formula & system & theory & remark & result \\
\hline
unsupported 6-cation-layer (100) slab cleaved from ferroelectric o-Hf$_{0.5}$Zr$_{0.5}$O$_2$ (Pca21) & polar axis c, Hf and Zr in alternate planes, with 1 × (O replaced by 2 Cl) on each face per 26 Å² cell & r2SCAN+rVV10 & not checked against measurements & bond length averaged over cation layer 1 counting inward from the face toward which the polarization points 2.160 angstrom; bond length averaged over cation layer 2 counting inward from the face toward which the polarization points 2.142 angstrom; bond length averaged over cation layer 3 counting inward from the face toward which the polarization points 2.141 angstrom; bond length averaged over cation layer 4 counting inward from the face toward which the polarization points 2.142 angstrom; bond length averaged over cation layer 5 counting inward from the face toward which the polarization points 2.142 angstrom; bond length averaged over cation layer 6 counting inward from the face toward which the polarization points 2.154 angstrom \\
free-standing brookite TiO$_2$ nanosheet with (210) faces and 2 cation layers & indexed on a 9.2 × 5.4 × 5.1 Å cell, bare & r2SCAN+rVV10 & not checked against measurements & average bond distance in metal layer 1 counting inward from the surface (mean of top and bottom) 1.905 angstrom \\
a free-standing (111) film of 5 cation layers cut from polar orthorhombic (Pca21) HfO2 & polar axis c, 1×2 cell, with 1 × (OH⁻ added on the positive face and H⁺ added on the negative face) per 90 Å² cell & r2SCAN+rVV10 & not checked against measurements & bond length averaged over cation layer 1 counting inward from the face toward which the polarization points 2.124 angstrom; bond length averaged over cation layer 2 counting inward from the face toward which the polarization points 2.127 angstrom; bond length averaged over cation layer 3 counting inward from the face toward which the polarization points 2.129 angstrom; bond length averaged over cation layer 4 counting inward from the face toward which the polarization points 2.129 angstrom; bond length averaged over cation layer 5 counting inward from the face toward which the polarization points 2.109 angstrom \\
freestanding (100)-oriented monoclinic ZrO$_2$ (P21/c) thin film with a thickness of 6 cation layers & with 1 × (O replaced by 2 Cl) on each face per 28 Å² cell & r2SCAN+rVV10 & not checked against measurements & average bond distance in metal layer 1 counting inward from the surface (mean of top and bottom) 2.233 angstrom; average bond distance in metal layer 2 counting inward from the surface (mean of top and bottom) 2.143 angstrom; average bond distance in metal layer 3 counting inward from the surface (mean of top and bottom) 2.143 angstrom \\
6-cation-layer free-standing (0001) slab of hexagonal wurtzite AlN (P63mc) & 2×2 cell, with 2 × (NH2⁻ added on the positive face and H⁺ added on the negative face) per 33 Å² cell & r2SCAN+rVV10 & not checked against measurements & bond length averaged over cation layer 1 counting inward from the face toward which the polarization points 1.884 angstrom; bond length averaged over cation layer 2 counting inward from the face toward which the polarization points 1.868 angstrom; bond length averaged over cation layer 3 counting inward from the face toward which the polarization points 1.867 angstrom; bond length averaged over cation layer 4 counting inward from the face toward which the polarization points 1.871 angstrom; bond length averaged over cation layer 5 counting inward from the face toward which the polarization points 1.870 angstrom; bond length averaged over cation layer 6 counting inward from the face toward which the polarization points 1.859 angstrom \\
unsupported (01-12) slab of corundum-type α-Ga$_2$O$_3$ (space group R-3c) containing 6 cation layers & indexed on a 5.0 × 5.0 × 13.4 Å cell, bare & r2SCAN+rVV10 & not checked against measurements & average bond distance in metal layer 1 counting inward from the surface (mean of top and bottom) 1.940 angstrom; average bond distance in metal layer 2 counting inward from the surface (mean of top and bottom) 1.996 angstrom; average bond distance in metal layer 3 counting inward from the surface (mean of top and bottom) 1.977 angstrom \\
unsupported (01-12) slab of corundum-type α-Al$_2$O$_3$ (space group R-3c) containing 8 cation layers & indexed on a 4.8 × 4.8 × 13.0 Å cell, with 1 HF taken up on each face per 24 Å² cell & r2SCAN+rVV10 & not checked against measurements & average bond distance in metal layer 1 counting inward from the surface (mean of top and bottom) 1.859 angstrom; average bond distance in metal layer 2 counting inward from the surface (mean of top and bottom) 1.904 angstrom; average bond distance in metal layer 3 counting inward from the surface (mean of top and bottom) 1.895 angstrom; average bond distance in metal layer 4 counting inward from the surface (mean of top and bottom) 1.899 angstrom \\